Computed values

We ran r2SCAN meta-GGA on Lu2PdO4 in Cmce and found that its ΔEf is -2.89 eV per atom.

We ran r2SCAN+rVV10 on LiAgAs2Te4 in C2/m and found that its calculated bandgap energy is 0.55 eV.

We ran r2SCAN+rVV10 on Ba2TaO3N in I4mm and found that its theoretical density is 7.59 g/cm^3 and its atomization energy per atom is 6.47 eV per atom.

We ran PBEsol, harmonic on HfGe2 in Cmcm (element: Ge) and found that its lowest Γ-point optical phonon frequency (PBEsol, negative if imaginary) is 80 cm-1, its GGA-PBEsol frequency of the top Gamma-point phonon excluding the LO shift is 241 cm-1, its PBEsol-calculated frequency of the lowest-lying cell-doubling phonon (negative for an unstable mode) is 52 cm-1, its most negative imaginary-mode wavenumber calculated with the PBEsol functional (0 if none) is 0 cm-1, its PBEsol highest phonon frequency ω_max is 245 cm-1 and its ⟨ωph⟩ from PBEsol is 155 cm-1.

We ran DD-RSH-CAM with spin-orbit coupling on CdZn2PBr3 in Pm and found that its calculated bandgap energy is 3.44 eV.

When MgCuAl in Pnma (wavelength: 633, thickness: 10) is calculated with r2SCAN meta-GGA, the smallest principal value of ħω_p is 5.53 eV, the spectral reflectance at 633 nm is 68 %, the localized surface plasmon resonance quality factor −ε1/ε2 at 633 nm is 0.52, the lightness L* is 87, the a* is -2 and the CIE 1976 colour parameter b* is 0.00.

When Mg2Au in Pnma is calculated with r2SCAN meta-GGA, the ΔEf is -0.52 eV per atom.

We ran r2SCAN+rVV10 on TlInCl2 in Amm2 and found that its theoretical density is 5.61 g/cm^3 and its atomization energy per atom is 3.01 eV per atom.